Simulation summary

[rVV10] CaMgAg₅ in I4̄m2 (remark: doubtful: it includes the strain energy of another functional's geometry): formation energy = -0.23 eV per atom
[HSE06] Ge2SeTe in Pmc21, sheet, 3 layers (remark: doubtful: the cells may differ in a second way, such as a distortion that only some of them made, so their differences needn't come from the stated change): calculated smallest direct gap = 0.677 eV